crystal	symmetry	system	theory	remark	result
Cu3Sr	C2/m, #12	neutral copper vacancy defect (site 4 of 4), 36-site supercell	HSE06	-	DOS within ~0.4 eV of EF 0.364 states/eV per atom
PbO2	Pnma	Ta substituting for Pb, 1 in 8	r²SCAN	-	DOS within ~0.4 eV of EF 0.080 states/eV per atom
CaHf2N4Sc	Imma, #74	-	HISS	-	DOS within ~0.4 eV of EF 0.133 states/eV per atom
GaNi4Zr	F-43m, #216	-	HSE06	-	DOS within ~0.4 eV of EF 0.579 states/eV per atom
LaPdSn	P31m, #157	neutral antisite palladium on the tin sublattice, 27-site supercell	HSE12s	-	DOS within ~0.4 eV of EF 0.405 states/eV per atom
Ti2NbSn	P4/mmm	neutral Nb vacancy, 32-atom cell	r²SCAN	-	DOS within ~0.4 eV of EF 0.833 states/eV per atom
Ga6La	P4/nbm, #125	germanium dopant on a gallium site (5-fold site), 1/24 substitution	PBEsol	-	DOS within ~0.4 eV of EF 0.233 states/eV per atom
W2B	I4/mcm	O substituting for B, 25% O	vdW-DF-cx	-	DOS within ~0.4 eV of EF 0.523 states/eV per atom
F6K3Zn	I4/m, #87	barium dopant on a potassium site (8-fold site), 1/9 substitution	MS-PBEl	-	DOS within ~0.4 eV of EF 0.524 states/eV per atom
tin ditelluride	P-3m1, #164	neutral tellurium vacancy defect, 27-site supercell	HSE06	doubtful	DOS within ~0.4 eV of EF 0.475 states/eV per atom
Mg5Zn3	P63/mcm, #193	neutral hydrogen interstitial, 32-site supercell	HSE12	-	DOS within ~0.4 eV of EF 0.264 states/eV per atom
Pd3PtSc2Zn3	Cm, #8	-	PBEsol	-	DOS within ~0.4 eV of EF 0.348 states/eV per atom; ΔE_mix vs. C2/m Sc2Pt4Zn3 and C2/m Sc2Pd4Zn3 -8.520 meV atom⁻¹